Simulation summary

Q: What does DFT (r2SCAN) give for beryllium monosulfide (F-43m, cubic) (with the lattice vectors of BeSe) (remark: without LO-TO splitting)?
A: The highest phonon wavenumber at q = 0 (without LO–TO splitting) is 424 1/cm.

Q: What does DFT (r2SCAN) give for Be2 Hg1 S1 Se2 (Cmc21, orthorhombic) (remark: without LO-TO splitting)?
A: The highest phonon wavenumber at q = 0 (without LO–TO splitting) is 524 1/cm.